DFT results

| crystal | system | method | remark | net Mo growth per cycle (100 °C) [atoms/nm²] | net Mo growth per cycle (200 °C) [atoms/nm²] | net Mo growth per cycle (300 °C) [atoms/nm²] | net Mo growth per cycle (400 °C) [atoms/nm²] |
|---|---|---|---|---|---|---|---|
| thermal (plasma-free) ALD of Mo on Mo(110), MoCl5 + Al(CH3)3 chemistry | doses: 10 Pa for 2 s then 100 Pa for 10 s, with 5 s purges | a mean-field microkinetic model on r2SCAN+rVV10//rev-vdW-DF2 (worse than guessing on published processes) | this model missed its lab check; saturation is unsure, as dense layers rebuild the surface; no growth of Mo, with solid C favoured; that may be false, as this functional puts deposition too far uphill | 0.00 | 0.00 | 0.00 | 0.00 |